Calculated properties

Ga8 Rh1 Sc2 in P4/mmm, No. 123 by r2SCAN meta-GGA => V/N 16.8 Å³ per atom
Heusler Ni$_2$NbAl, (111) slab, no spin by r2SCAN meta-GGA => WF 4.58 eV
Er1 Ir1 Ni1 in Imma, No. 74 by r2SCAN meta-GGA => bulk modulus B 180 GPa
Na3Au3Bi2 in R-3m by HSE06 with spin-orbit coupling => spin–orbit lowering of the HSE06 gap E$_g$ 0.00 eV
Sm8ZrPd7Sb16 in I-4m2 by r2SCAN meta-GGA => modulus of rigidity (G) 31 GPa, E 81 GPa
Au3 Pd4 in R-3m, No. 166 by r2SCAN meta-GGA => heat of formation -0.01 eV per atom
C1 Pd2 Y6 in P2$_1$/c, No. 14, (011) slab by the study of adsorption in HSE06 (starting from r2SCAN's structures) => HSE06 adsorption energy of CO -2.59 eV
Mg2 O3 Zn1 in Cmc2$_1$, No. 36 by r2SCAN+rVV10 => bulk modulus B 135 GPa